DFT results

[r2SCAN meta-GGA] RuCu5O4 in P-1, #2: largest site-resolved magnetic moment = 0.57 μ_B, volume magnetization μ_0M = 0.00 T, magnitude of the spin polarisation P at the Fermi energy = 40 %
[r2SCAN meta-GGA] ScFeIr2 in Fm-3m: largest site-resolved magnetic moment = 3.56 μ_B, volume magnetization μ_0M = 0.92 T, magnitude of the spin polarisation P at the Fermi energy = 35 %, E(lowest non-FM order) − E(FM) = 122 meV per magnetic atom
[r2SCAN+rVV10] La2PdSiO6 in P21/c: net magnetization = 0.0 μB/atom
[r2SCAN+rVV10] HfTi2O6 in Pbcn, no spin: atomic volume = 10 A^3/atom
[HSE06 hybrid DFT] Mo2CrBe3N6 in Cm, #8: calculated band gap = 1.2 eV
[r2SCAN+U] O1-CoO2 in P-3m1: net magnetization = 0.0 μB/atom
[r2SCAN+rVV10] YRhGaSb3 in P-3m1: formation energy = -0.7 eV per atom
[r2SCAN meta-GGA] Co8B in Fm-3m, (110) surface: γ_surf = 2.5 J/m²